Simulation summary

bare AlN(10-10), Ti atom (bonded to 4 Cl, and to 2 N of the surface) of intact adsorbed TiCl4, coverage 1.08 per nm² | r²SCAN+rVV10 (remark: partly dissociated, with a bond stretched by over 18%) | minimum Ti–Cl bond length: 2.57 angstrom | longest Ti-Cl bond distance: 2.62 angstrom | adsorbate–surface Ti–N bond length: 1.94 angstrom | height relative to the topmost heavy atom of the surface before adsorption: 1.4 angstrom